First-principles data

* t-phase Hf0.5Zr0.5O2 (space group P42/nmc) with 6.25 cation% Ti, in-plane cell vectors of the polar phase's (001) plane scaled by +1% biaxial strain, own orientation of lowest energy, one special quasi-random Hf15Zr15Ti2O64 cell: r2SCAN+rVV10 (remark: the tetragonal cell is distorted, and is tetragonal only on average) mean atomic charge of Ti from Bader analysis 2.34 e, mean atomic charge of Hf from Bader analysis 2.73 e, mean atomic charge of Zr from Bader analysis 2.69 e, mean atomic charge of O from Bader analysis -1.34 e